[PBEsol+SOC] Fe2P2O7 (010) (space group C2/m), 4.0 Å slab: ionisation energy = 4.95 eV
[PBEsol] Y4Ga2O (space group I4/mmm), neutral missing Ga atom, 35-atom host supercell, chemical potentials taken from the elemental phases: E_f = 2.35 eV
[PBEsol] Mg2Pd4Sn3 (space group C2/m): average volume per atom = 18.1 Å³/atom
[r²SCAN] HfPdCu (110) (space group I4mm), 9.5 Å slab: density of states within about 0.2 eV of the Fermi energy = 0.454 states/eV per atom
[MACE-MPA-0 (machine-learned potential)] Ni2CoRu3Si4 (space group P2/m): Debye temperature derived from elastic moduli = 444.3 K
[HISS] Zr2Ni3Sn2 (space group R3m), (11-20) surface, 8.7 Å film: WF = 4.18 eV
[LDA] YScAs (100) (space group P4/nmm), 4.1 Å slab: theoretical band gap = 0.00 eV
[HSE06] InGaAl2N4 (space group Amm2), As substitutional on N (next to 2 Al and 2 Ga), substitution level 1/32: theoretical widest gap in the density of states around EF = 2.526 eV, theoretical energy separation between the highest filled and lowest empty states = 2.526 eV
[HSE06] hexagonal Ti5Si3, Pt substitutional on Ti (15-fold site), substitution level 1/20: density of states within about 0.4 eV of the Fermi energy = 0.457 states/eV per atom
[rev-vdW-DF2] PbO (space group Pnma), 2D form, 4-layer-thick film: reciprocal of the direction-averaged inverse hole effective mass = 2.619 m_0
[AM05] Mn4RhCo3 (space group I4/mmm) (remark: doubtful: it includes the strain energy of another functional's geometry): E_form = 0.06 eV/atom
[r²SCAN] Hf3Ta2NbN6 (space group P3m1), C substitutional on N (site 4 of 6), substitution level 1/24: substitution energy = 1.30 eV
[r2SCAN+rVV10] Zr3SSe4Te (space group P3m1) (remark: doubtful: the average over energy may be far from the value at the Fermi level itself, and can even change the other way): density of states within about 0.4 eV of the Fermi energy = 0.155 states/eV per atom
[vdW-DF-cx] Al5P4Sb (010) (space group Cm), 7.9 Å slab (remark: doubtful: it includes the strain energy of another functional's geometry): surface energy per unit area = 0.96 J m-2
[HSE06] Ti2InN (11-20) (space group R-3m), 7.7 Å slab: density of states within about 0.2 eV of the Fermi energy = 0.473 states/eV per atom
[PET-OMAD-S (machine-learned potential)] In2Ga2P3As (11-20) (space group P3m1), 8.0 Å slab: surface energy per unit area = 0.56 J m-2
[PBEsol] Mn2Fe3Al4 (10-10) (space group P-3m1), 7.1 Å slab: nearest-neighbor distance averaged over all atoms = 2.388 angstrom, height difference between the highest and lowest nuclei in the film = 6.000 angstrom, separation of the closest pair of atoms = 2.258 angstrom
[HSE06] LiAlSe2 (space group Pna21), (010) surface, 8.3 Å film: ionisation energy = 6.87 eV
[r²SCAN] 6H-BaFeO3 (space group P63/mmc), neutral O vacancy (site 1 of 2), 30-atom cell, from the pure elements: E_f = 1.88 eV
[HSE06] BaWO4 (space group C2/c), Ni substitutional on W, substitution level 1/4: unit cell dimension a = 5.629 angstrom, c-axis lattice parameter = 12.86 angstrom, ⟨d⟩ from the doped site to its 4 NNs = 1.722 angstrom, per-atom volume change ΔV/V0 = 0.046 %
[HSE06] Ni12AgSn3 (space group P4/mmm): density of states within about 0.4 eV of the Fermi energy = 0.318 states/eV per atom, degree of spin polarisation around EF = -22.67 %, maximum atom-resolved spin moment = 0.843 Bohr magnetons
[PBEsol] La2BiTe (space group I41/amd) (remark: without LO-TO splitting): highest-frequency Γ mode without LO–TO splitting = 142 cm^-1
[PBEsol] La2Pd2O5 (space group P42/m), Ag substituting for Pd, 1 in 8: substitution energy = 1.20 eV
[vdW-DF-C09] rhombohedral CrCl3 (space group R-3), sheet, 2 layers: ionisation energy = 6.40 eV
[r2SCAN+SOC] ScIrGa2 (space group P21/m), (001) surface, 9.6 Å film: density of states within about 0.2 eV of the Fermi energy = 0.409 states/eV per atom
[r²SCAN] NbPdCu4 (space group F-43m), neutral B at an interstitial site, 24 atoms per supercell: maximum atomic displacement in the host lattice = 0.563 angstrom
[mBEEF] V4Cr5 (110) (space group I4/mmm), 12.2 Å slab (remark: doubtful: it includes the strain energy of another functional's geometry): surface energy per unit area = 2.96 J m-2
[vdW-DF2] MgBeSn2As4 (100) (space group I-4), 14.4 Å slab: ionisation energy = 4.93 eV
[HSE12s] monoclinic Nb6C5, Ag substitutional on Nb (site 2 of 2), substitution level 1/18: density of states within about 0.4 eV of the Fermi energy = 0.254 states/eV per atom
[PBEsol] Ba2HgSbBi (space group Cmc21), Se substitutional on Sb, substitution level 1/6 (remark: doubtful): substitution energy = -1.41 eV
[MS0] Hf2Cr3Ir (space group P63/mmc), neutral missing Ir atom, 36-atom host supercell, chemical potentials taken from the elemental phases (remark: doubtful: it includes the strain energy of another functional's geometry): E_f = 5.08 eV
[optPBE-vdW] Hf2Pt3 (space group Fmmm): density of states within about 0.4 eV of the Fermi energy = 0.474 states/eV per atom